When the etch step (*P)2(*PBr)GaBr → the surface without it + GaBr(g) (GaBr leaving; once the site has reacted with 1 Br2) on GaP(110) at zero adsorbate coverage (1.25 nm^2 surface supercell) is calculated with r²SCAN+rVV10 (remark: a structure isn't fully relaxed; it's only for a move to another site; its electronic state is in doubt; the saddle may be that of another motion), the Ga-P distance at the transition state (a bond that the reaction breaks, shortest of 3) is 3.01 Å, the Ga-P distance at the transition state (a bond that the reaction breaks, longest of 3) is 5.28 Å and the lower bound on the transition state's imaginary frequency is 176 cm-1.